Calculated properties

Q: What does transition-state theory on HSE06-D3(BJ)//r2SCAN+rVV10 with a ωB97M-V cluster correction give for the reaction O-H* + O-Ti(OEt)3* → (O)2Ti(OEt)2* + EtOH (later ligand exchange; following O-H* + Ti(OEt)4 → O-Ti(OEt)3* + EtOH; the grafted Ti is bonded to one O of the surface) on a-SiO2 slab with a surface OH concentration of 4.1 per nm² (1.45 nm² surface cell) (remark: r2SCAN+rVV10 missed its lab check on barriers; may be largely strain; one patch of a glass that a learned potential made; the products lie above the transition state)?
A: The log10 of the first-order rate constant for barrier crossing in 1/s at 100 °C is 2.7, the log10 of the first-order rate constant for barrier crossing in 1/s at 200 °C is 4.7, the log10 of the first-order rate constant for barrier crossing in 1/s at 300 °C is 6.0 and the log10 of the first-order rate constant for barrier crossing in 1/s at 400 °C is 6.9.

Q: What does transition-state theory on HSE06-D3(BJ)//r2SCAN+rVV10 with a CCSD(T) cluster correction give for the reaction O-H* + InMe3 → O-InMe2* + CH4 (first ligand exchange) on β-Si3N4(0001) terminated with 6.0 OH and 6.0 NH groups per nm² (1.50 nm² surface cell) (remark: r2SCAN+rVV10 missed its lab check on barriers)?
A: The lg(k/s⁻¹) for passage over the barrier from the adsorbed state at 300 °C is 7.3 and the lg(k/s⁻¹) for passage over the barrier from the adsorbed state at 400 °C is 8.2.